Simulation summary

With DFT-r2SCAN, we obtain for Pu5Si3 (space group I4/mcm) a Pu 6d partial density of states at the Fermi level per eV per Pu atom of 0.19, a Pu 5f partial density of states at the Fermi level per eV per Pu atom of 1.42 and a Si 3p partial density of states at the Fermi level per eV per Si atom of 0.10.
With DFT-r2SCAN, we obtain for SrAu10In2 (space group Fmmm) a Sr 4d partial density of states at the Fermi level per eV per Sr atom of 0.26, an Au 5d partial density of states at the Fermi level per eV per Au atom of 0.072, an In 5s partial density of states at the Fermi level per eV per In atom of 0.14 and an In 5p partial density of states at the Fermi level per eV per In atom of 0.32.